First-principles data

MoGa2B (space group P-3m1) / DFT-r2SCAN / heat of formation -0.14 eV atom⁻¹